DFT results

When Nb substituting for Sc (site 3 of 3) in YSc3Cu4 (P4/mmm) (1 in 12) is calculated with DFT (r2SCAN), the substitution energy is 1.16 eV.
We ran DFT (r2SCAN) on CoIn₂O₄ (Fd3̄m, No. 227) and found that its maximum local spin moment is 2.591 μB.
When a (11-20) film of Zr4CSb2As (about 7 Å thick, with P for the outermost Sb) is calculated with DFT-PBEsol, the density of states within about 0.2 eV of the Fermi energy is 0.709 states/eV per atom.
We ran hybrid DFT (HSE06) on the (1 0 0) face of Ti₂W₂CN (I4̄m2, No. 119) (4.2 Å film) and found that its computed bandgap energy is 0.00 eV.
When the (110) surface of CaMgLa2 (P4mm) (13.0 Å film) is calculated with BEEF-vdW (remark: doubtful: it includes the strain energy of another functional's geometry), the surface energy σ is 0.71 J/m².
When a neutral Se-on-S antisite (site 2 of 2) in a sheet of Pt3TeS4Se (36-atom cell, from the pure elements) is calculated with DFT-PBEsol, the formation energy E_f is 0.17 eV.
We ran r2SCAN+D3(BJ)+SOC on substitutional Zn on the Pt site (Zn_Pt) in Ti₃Pt (Pm3̄n, No. 223) (1 in 8) and found that its substitution energy is 2.23 eV.
When substitutional Si on the Ga site (Si_Ga) (8-fold site) in Sr₂Pt₄PdGa₃ (P4̄m2, No. 115) (1 in 12) is calculated with DFT (r2SCAN), the density of states within about 0.4 eV of the Fermi energy is 0.408 states/eV per atom.
When substitutional Te on the Hf site (Te_Hf) in cubic Hf₃N₄ (I4̄3d, No. 220) (1 in 24) is calculated with DFT (LDA) (remark: doubtful: it includes the strain energy of another functional's geometry), the substitution energy is 8.27 eV.
We ran vdW-DF2 on a neutral missing Fr atom (v_Fr) in Fr₄TiSe₄ (I4̄2m, No. 121) (36-atom cell) (remark: doubtful: the moment doesn't fit the electron count, so bands are partly filled on this k-mesh) and found that its cell spin magnetic moment is 0.606 μB and its maximum local spin moment is 0.082 μB.
When the (0 0 1) face of TaNb₅Ru₆ (Immm, No. 71) (12.6 Å film) is calculated with DFT-PBEsol, the surface energy σ is 2.79 J/m².
When the (1 1 0) face of Fe₅Pt₃PdNi (P4mm, No. 99) (3.8 Å film) is calculated with DFT-PBEsol, the spin polarization near the Fermi level is -64.03 % and the maximum local spin moment is 3.110 μB.
When KScSe₂ (R3̄m, No. 166) is calculated with TASK, the computed Eg (direct) is 2.900 eV.
When a (110)-oriented film of GdPdBi (about 12 Å thick) is calculated with HSE12s, the maximum local spin moment is 7.084 μB.
When the (110) surface of Ba2SrMg (P4/mmm) (15.3 Å film) is calculated with DFT (r2SCAN), the surface energy σ is 0.38 J/m².
When CaPd2Sn (P63/mmc) is calculated with r2SCAN+rVV10, the density of states within about 0.4 eV of the Fermi energy is 0.483 states/eV per atom.
When a neutral missing Ge atom (v_Ge) (5-fold site) in Ir₅Ge₇ (I4mm, No. 107) (36-atom cell, Ge-rich) is calculated with MACE-MPA-0 (machine-learned potential), the formation energy E_f is 2.01 eV.
When substitutional Pt on the Sc site (Pt_Sc) in wolframite-type ScTaO₄ (25% Pt) is calculated with hybrid DFT (HSE06), the computed largest spacing between adjacent energy levels near the Fermi level is 1.413 eV, the computed highest occupied to lowest unoccupied eigenvalue gap is 1.413 eV, the cell spin magnetic moment is 1 μB and the maximum local spin moment is 0.591 μB.
We ran PBEsol+U on substitutional P on the O site (P_O) in BaCu₂O₂ (I4₁/amd, No. 141) (1 in 12) and found that its cell spin magnetic moment is 1 μB and its maximum local spin moment is 0.436 μB.
When the (1 1 0) face of Ta₅Nb₃ (P4/mmm, No. 123) (9.3 Å film) is calculated with DFT (r2SCAN), the average nearest-neighbour interatomic distance is 2.750 Å, the film thickness (nucleus to nucleus) is 6.909 Å and the separation of the closest pair of atoms is 2.717 Å.
When a 2D form of TiAsS₄ (P2/m, No. 10) (1 layer) is calculated with HSE06+D3(BJ), the computed bandgap energy is 0.00 eV.
We ran DFT (r2SCAN) on a neutral missing Ru atom (v_Ru) (site 4 of 5) in Ru₅Rh₄Pt (Pm, No. 6) (40-atom cell, from the pure elements) and found that its formation energy E_f is 1.46 eV.
Experimentally, undoped GaAs (phase not stated) has a band gap of 1.43 eV (E0 gap). When substitutional Bi on the As site (Bi_As) in SC16 GaAs (1 in 16) is calculated with r2SCAN50 (remark: doubtful), the computed largest spacing between adjacent energy levels near the Fermi level is 1.419 eV and the computed highest occupied to lowest unoccupied eigenvalue gap is 1.419 eV.
When Si substituting for N (6-fold site) in Mg3BN3 (P4/mmm) (1 in 24) is calculated with PBEsol+SOC (remark: doubtful: the moment doesn't fit the electron count, so bands are partly filled on this k-mesh), the cell spin magnetic moment is 1.223 μB, the maximum local spin moment is 0.222 μB and the magnitude of the largest atomic orbital magnetic moment is 0.006 μB.